First-principles data

Task: estimate the PET-OMat-S (machine-learned potential) result for tetragonal tungstic oxide (P4/nmm) (remark: doubtful; without LO-TO splitting).
Answer: maximum zone-center phonon frequency (no LO-TO splitting) 983 cm^-1

Q: What does PBEsol give for tetragonal KLiTe (P4/nmm) (biaxial ε∥ = -2%, (001) plane) (remark: without LO-TO splitting)?
A: The maximum zone-center phonon frequency (no LO-TO splitting) is 356 cm^-1.

Q: What does PET-OMAD-S (machine-learned potential) give for rhombohedral ordered Nb₀.₄Ta₀.₆C (R3m) (remark: without LO-TO splitting)?
A: The maximum zone-center phonon frequency (no LO-TO splitting) is 683 cm^-1.

Q: What does SevenNet-0 (machine-learned potential) give for hexagonal Co₅Cu (P6̄m2) (remark: without LO-TO splitting)?
A: The maximum zone-center phonon frequency (no LO-TO splitting) is 295 cm^-1.

Task: estimate the PBEsol result for cubic Li₂CdPb (Fm3̄m) (remark: without LO-TO splitting).
Answer: maximum zone-center phonon frequency (no LO-TO splitting) 290 cm^-1

Task: estimate the GFN1-xTB (tight binding) result for tetragonal ordered Sn₀.₁Si₀.₉ (I4̄m2) (uniaxial [001] strain of +1%, laterally clamped) (remark: without LO-TO splitting).
Answer: maximum zone-center phonon frequency (no LO-TO splitting) 448 cm^-1

Task: estimate the PBEsol result for hcp metallic lithium (P6₃/mmc) (remark: without LO-TO splitting).
Answer: maximum zone-center phonon frequency (no LO-TO splitting) 322 cm^-1

Task: estimate the WC result for rock salt zirconium mononitride (Fm3̄m) (biaxial ε∥ = +0.8%, (001) plane) (remark: without LO-TO splitting).
Answer: maximum zone-center phonon frequency (no LO-TO splitting) 497 cm^-1

Task: estimate the PET-MAD-S 1.6 (machine-learned potential) result for monoclinic Ru₂PS₂Br (P2₁) (remark: without LO-TO splitting).
Answer: maximum zone-center phonon frequency (no LO-TO splitting) 453 cm^-1

Task: estimate the PBE+D3(BJ) result for zinc blende aluminium phosphide (remark: without LO-TO splitting).
Answer: maximum zone-center phonon frequency (no LO-TO splitting) 450 cm^-1
Measurements on it find a zone-centre TO phonon of 54.5 meV (zincblende).

Task: estimate the MACE-MPA-0 (machine-learned potential) result for rhombohedral InSbNAs (R3m) (remark: doubtful: it relaxed to a cell whose proportions differ from the given one's by over 8%; without LO-TO splitting).
Answer: maximum zone-center phonon frequency (no LO-TO splitting) 441 cm^-1

Task: estimate the CHGNet 0.3.0 (machine-learned potential) result for rock salt hafnium mononitride (Fm3̄m) (remark: without LO-TO splitting).
Answer: maximum zone-center phonon frequency (no LO-TO splitting) 220 cm^-1

Q: What does SevenNet-l3i5 (machine-learned potential) give for trigonal Pb₄Nb₂O₉ (P3̄m1) (remark: without LO-TO splitting)?
A: The maximum zone-center phonon frequency (no LO-TO splitting) is 800 cm^-1.

Task: estimate the MACE-MPA-0 (machine-learned potential) result for rhombohedral SrSc₂NbO₆ (R32) (remark: without LO-TO splitting).
Answer: maximum zone-center phonon frequency (no LO-TO splitting) 723 cm^-1

Q: What does SevenNet-0 (machine-learned potential) give for rhombohedral CuSbOS (R3m) (pressure: 8 GPa) (remark: without LO-TO splitting)?
A: The maximum zone-center phonon frequency (no LO-TO splitting) is 299 cm^-1.

Q: What does PET-MAD-S 1.6 (machine-learned potential) give for hcp copper (remark: without LO-TO splitting)?
A: The maximum zone-center phonon frequency (no LO-TO splitting) is 256 cm^-1.

Task: estimate the PBEsol result for AgAu2 (Immm) (-4.5% biaxial strain in the (001) plane, other dimensions held) (remark: without LO-TO splitting).
Answer: maximum zone-center phonon frequency (no LO-TO splitting) 188 cm^-1

Q: What does MACE-MPA-0 (machine-learned potential) give for rhombohedral ordered K₀.₅Li₀.₅NbS₃ (R32) (remark: without LO-TO splitting)?
A: The maximum zone-center phonon frequency (no LO-TO splitting) is 389 cm^-1.

Task: estimate the PET-MAD-S 1.6 (machine-learned potential) result for MgGeN2 (P3m1) (remark: without LO-TO splitting).
Answer: maximum zone-center phonon frequency (no LO-TO splitting) 851 cm^-1

Task: estimate the MACE-MPA-0 (machine-learned potential) result for rhombohedral KNbS₃ (R3m) (remark: without LO-TO splitting).
Answer: maximum zone-center phonon frequency (no LO-TO splitting) 364 cm^-1

Q: What does PET-OMat-S (machine-learned potential) give for Sn3C2Ge (P63mc) (remark: without LO-TO splitting)?
A: The maximum zone-center phonon frequency (no LO-TO splitting) is 531 cm^-1.

Q: What does PET-MAD-S 1.6 (machine-learned potential) give for NaLiClBr (R3m) (remark: without LO-TO splitting)?
A: The maximum zone-center phonon frequency (no LO-TO splitting) is 311 cm^-1.

Q: What does PBEsol give for orthorhombic ruthenium diarsenide (Pnnm) (lattice parameters set to RuP₂ values) (remark: without LO-TO splitting)?
A: The maximum zone-center phonon frequency (no LO-TO splitting) is 396 cm^-1.

Task: estimate the PET-OMat-S (machine-learned potential) result for tetragonal MoIrCuAl₆ (I4mm) (remark: without LO-TO splitting).
Answer: maximum zone-center phonon frequency (no LO-TO splitting) 339 cm^-1